At the HSE06 ΔSCF on r2SCAN geometries level, an In atom (with a share of the trapped electrons; neighbours O at 2.12, 2.13, 2.21 and 2.27 Å; nearest metal In at 2.83 Å; 1.78 Å from the defect) at an O vacancy with one H 3.5 Å away (charge -1; as H on metal; the missing O was bonded to 3 In and 1 Ga; the metals nearest to the vacant site are In at 1.6 Å, In at 1.8 Å, In at 2.2 Å, Zn at 3.5 Å and Ga at 3.6 Å) in amorphous form of InGaZnO4 (remark: not checked against measurements; a learned potential made the glass; metals trap two of the electrons, and in HSE06 such forms are almost never as stable as charge +1; without the cell's charged background, about 0.2 eV higher per unit of positive charge) shows a ΔBE(In 3d) relative to the In mean in the defect-free film of -0.13 eV.